Task: estimate the PBE result for Co₂Fe₂NiPt (No. 99).
Answer: DOS within ~0.4 eV of EF 0.870 states/eV per atom, DOS spin polarization near EF -53.74 % and maximum site-projected spin moment 2.815 μ_B